compound; system; theory; remark; result
amorphous In-Ga mixed oxide with a molar In-to-Ga ratio of 2:1; O atom (bonded to 2 In and 2 Ga at 1.90 to 2.29 Å), defect-free quenched configuration #5; r²SCAN; "such values missed their lab check; a learned potential made the glass"; "¹⁷O C_Q 2.44 MHz; asymmetry parameter η of the electric field gradient tensor 0.68"
amorphous Ga-Zn mixed oxide with a molar Ga-to-Zn ratio of 2:1; "O atom (bonded to 2 Ga and 1 Zn; 3.79 Å from the defect) at an O vacancy (charge 0; the missing O was bonded to 2 Ga and 1 Zn; nearest metals Ga at 1.4 Å, Zn at 1.7 Å, Ga at 1.8 Å, Zn at 3.3 Å and Ga at 3.5 Å)"; r²SCAN; "such values missed their lab check; a learned potential made the glass"; "¹⁷O C_Q 5.33 MHz; asymmetry parameter η of the electric field gradient tensor 0.74"
amorphous Ga-Zn mixed oxide with a molar Ga-to-Zn ratio of 1:5; "O atom (bonded to 1 Ga and 3 Zn; to 1 Ga and 2 Zn without the defect; 3.80 Å from the defect) at interstitial H (charge +1; as a hydroxyl; nearest metals Zn at 2.4 Å, Zn at 2.5 Å, Zn at 2.5 Å, Zn at 2.6 Å and Zn at 2.6 Å)"; LAK on r2SCAN geometries; "such values missed their lab check; a learned potential made the glass"; ¹⁷O C_Q 3.56 MHz
amorphous Ga₂O₃; "O atom (bonded to 3 Ga; 3.09 Å from the defect) at an O vacancy (charge 0; the missing O was bonded to 3 Ga; nearest metals Ga at 1.6 Å, Ga at 1.6 Å, Ga at 2.7 Å, Ga at 3.1 Å and Ga at 3.6 Å)"; r²SCAN; "such values missed their lab check; a learned potential made the glass"; "¹⁷O C_Q 5.02 MHz; asymmetry parameter η of the electric field gradient tensor 0.29"
amorphous multicomponent oxide with In, Ga and Zn cations in a mole ratio of 4:1:1; "O atom (bonded to 3 In and 1 Zn; 3.58 Å from the defect) at an O vacancy (charge +2; the missing O was bonded to 2 In and 1 Ga; nearest metals In at 2.5 Å, Ga at 2.6 Å, In at 2.6 Å, In at 3.2 Å and In at 3.5 Å)"; r²SCAN; "such values missed their lab check; a learned potential made the glass; the sign means little, as η is near 1"; "¹⁷O C_Q -0.64 MHz; asymmetry parameter η of the electric field gradient tensor 0.94"
amorphous Ga-Zn mixed oxide with a molar Ga-to-Zn ratio of 1:2; "O atom (bonded to 1 Ga and 2 Zn; 2.14 Å from the defect) at an O vacancy with one H 4.0 Å away (charge -1; as H on metal; the missing O was bonded to 1 Ga and 2 Zn; the metals nearest to the vacant site are Zn at 1.4 Å, Zn at 1.7 Å, Ga at 2.1 Å, Ga at 3.1 Å and Zn at 3.2 Å)"; HSE06 on r2SCAN geometries; "such values missed their lab check; a learned potential made the glass; metals trap two of the electrons, and in HSE06 such forms are almost never as stable as charge +1"; ¹⁷O C_Q 5.43 MHz
amorphous In-Ga-Zn oxide (In:Ga:Zn = 1:3:6); O atom (bonded to 1 In and 3 Zn at 1.89 to 2.23 Å), defect-free, quenched sample 5; HSE06 on r2SCAN geometries; "such values missed their lab check; a learned potential made the glass"; ¹⁷O C_Q -1.18 MHz
amorphous multicomponent oxide with In, Ga and Zn cations in a mole ratio of 1:1:4; "O atom (bonded to 2 Ga and 1 Zn; 2.95 Å from the defect) at an O vacancy (charge 0; the missing O was bonded to 1 In, 1 Ga and 2 Zn; nearest metals Ga at 1.6 Å, Zn at 1.7 Å, In at 2.1 Å, Zn at 2.6 Å and Ga at 3.3 Å)"; HSE06 on r2SCAN geometries; "such values missed their lab check; a learned potential made the glass"; ¹⁷O C_Q 3.81 MHz
amorphous In-Ga mixed oxide with a molar In-to-Ga ratio of 1:5; O atom (bonded to 1 In and 2 Ga at 1.80 to 2.08 Å), defect-free quenched configuration #5; HSE06 on r2SCAN geometries; "such values missed their lab check; a learned potential made the glass"; ¹⁷O C_Q 5.60 MHz
amorphous multicomponent oxide with In, Ga and Zn cations in a mole ratio of 3:1:1; "O atom (neighbours Ga at 1.88 Å (which has 4 O), In at 2.16 Å (5 O), In at 2.19 Å (3 O), In at 2.40 Å (6 O); 2.51 Å from the defect) at an O vacancy holding two H (charge 0; as two H on metals; the missing O was bonded to 2 In and 1 Ga; nearest metals In at 1.8 Å, Ga at 2.0 Å, In at 2.9 Å, Zn at 3.1 Å and In at 3.3 Å)"; LAK on r2SCAN geometries; "such values missed their lab check; a learned potential made the glass; includes a lasting rearrangement of the glass; the sign means little, as η is near 1"; "¹⁷O C_Q 2.19 MHz; asymmetry parameter η of the electric field gradient tensor 0.77"
non-crystalline InGaZnO₄ formed by cooling at 3 kelvin per picosecond; "O atom (bonded to 2 In and 2 Zn; to 3 In and 1 Zn without the defect; 2.64 Å from the defect) at interstitial H (charge +1; as a hydroxyl; nearest metals Ga at 2.4 Å, Zn at 2.5 Å, In at 2.9 Å, Zn at 3.0 Å and Ga at 3.3 Å)"; LAK on r2SCAN geometries; "such values missed their lab check; a learned potential made the glass"; ¹⁷O C_Q 2.98 MHz
amorphous multicomponent oxide with In, Ga and Zn cations in a mole ratio of 2:1:2; "O atom (bonded to 2 In and 2 Zn; 3.76 Å from the defect) at an O vacancy with one H 3.2 Å away (charge -1; as H on metal; the missing O was bonded to 1 In, 1 Ga and 2 Zn; the metals nearest to the vacant site are Ga at 1.5 Å, In at 1.9 Å, Zn at 2.2 Å, In at 3.0 Å and In at 3.6 Å)"; HSE06 on r2SCAN geometries; "such values missed their lab check; a learned potential made the glass; metals trap two of the electrons, and in HSE06 such forms are almost never as stable as charge +1"; ¹⁷O C_Q -2.05 MHz
amorphous In₂O₃; O atom (bonded to 3 In at 2.03 to 2.16 Å), defect-free quenched configuration #5; HSE06 on r2SCAN geometries; "such values missed their lab check; a learned potential made the glass"; ¹⁷O C_Q 4.56 MHz
amorphous In-Zn oxide (In:Zn = 5:1); "O atom (bonded to 2 In and 1 Zn; 1.56 Å from the defect) at interstitial H (charge -1; as a hydroxyl; nearest metals Zn at 2.3 Å, Zn at 2.6 Å, In at 2.7 Å, In at 2.7 Å and In at 3.0 Å)"; HSE06 on r2SCAN geometries; "such values missed their lab check; a learned potential made the glass; it may ionize in a larger cell; metals trap two of the electrons, and in HSE06 such forms are almost never as stable as charge +1; includes a lasting rearrangement of the glass; the sign means little, as η is near 1"; ¹⁷O C_Q 3.74 MHz
amorphous multicomponent oxide with In, Ga and Zn cations in a mole ratio of 2:1:3; "O atom (neighbours Zn at 2.07 Å (which has 4 O), In at 2.12 Å (6 O), In at 2.12 Å (6 O), Zn at 2.18 Å (4 O), Zn at 2.40 Å (5 O); 2.4 Å from the defect) at an O vacancy with one H 2.6 Å away (charge -1; as H on metal; the missing O was bonded to 3 In and 1 Zn; the metals nearest to the vacant site are In at 1.8 Å, Zn at 2.3 Å, In at 2.3 Å, In at 2.6 Å and Zn at 2.8 Å)"; LAK on r2SCAN geometries; "such values missed their lab check; a learned potential made the glass; it may ionize in a larger cell; metals trap two of the electrons, and in HSE06 such forms are almost never as stable as charge +1; the sign means little, as η is near 1"; "¹⁷O C_Q 2.45 MHz; asymmetry parameter η of the electric field gradient tensor 0.91"
amorphous In-Zn mixed oxide with a molar In-to-Zn ratio of 1:5; "O atom (bonded to 4 Zn; 3.48 Å from the defect) at an O vacancy holding one H (charge +1; as H on metal; the missing O was bonded to 4 Zn; nearest metals Zn at 1.9 Å, Zn at 2.0 Å, Zn at 2.1 Å, Zn at 3.1 Å and Zn at 3.1 Å)"; LAK on r2SCAN geometries; "such values missed their lab check; a learned potential made the glass"; ¹⁷O C_Q 1.47 MHz